* Tl2SnTe5 (space group I4/mcm): r2SCAN+rVV10, with independent particles k_film(248 nm) 2.66, film refractive index at 248 nm 1.54
* BaBi2Ta2O9 (barium bismuth tantalate) (space group Fmm2): r2SCAN with the gap of HSE06, with independent particles k_film(248 nm) 0.13, film refractive index at 248 nm 2.91
* tetragonal spinel cadmium manganite: r2SCAN with the gap of HSE06, with independent particles k_film(248 nm) 0.46, film refractive index at 248 nm 2.61
* LiYSn (space group P-62m): r2SCAN, with independent particles k_film(248 nm) 1.90, film refractive index at 248 nm 1.76
* Mn3Ir5 (space group Cmmm): r2SCAN, with independent particles k_film(248 nm) 2.92, film refractive index at 248 nm 1.30
* ZrPd3In2 (space group P-3m1): r2SCAN, with independent particles k_film(248 nm) 2.35, film refractive index at 248 nm 2.03
* Ag6RhF12 (space group R-3): r2SCAN, with independent particles k_film(248 nm) 0.20, film refractive index at 248 nm 1.48
* Bi2MgSnO6 (space group R3): r2SCAN with the gap of HSE06, with independent particles k_film(248 nm) 0.74, film refractive index at 248 nm 3.03
* orthorhombic CrVO4 (space group Cmcm): r2SCAN+U with the gap of HSE06, with independent particles k_film(248 nm) 0.50, film refractive index at 248 nm 2.70
* LiHfGe2 (space group P4/nmm): r2SCAN, with independent particles k_film(248 nm) 2.57, film refractive index at 248 nm 2.06
* Ca2PtIrO6 (space group C2/m): r2SCAN with the gap of HSE06, with independent particles k_film(248 nm) 0.88, film refractive index at 248 nm 2.27
* cubic strontium titanate: r2SCAN+U with the gap of HSE06, with independent particles k_film(248 nm) 0.80, film refractive index at 248 nm 2.88
* NdCu4Ag (space group F-43m): r2SCAN, with independent particles k_film(248 nm) 2.03, film refractive index at 248 nm 1.81
* K2PbO3 (potassium plumbate) (space group Cmc21): r2SCAN+rVV10 with the gap of HSE06, with independent particles k_film(248 nm) 0.60, film refractive index at 248 nm 1.74
* Y2FeCrO6 (space group P21/c): r2SCAN+U with the gap of HSE06, with independent particles k_film(248 nm) 0.40, film refractive index at 248 nm 2.45
* ZrCu4Ag (space group F-43m): r2SCAN, with independent particles k_film(248 nm) 2.18, film refractive index at 248 nm 1.98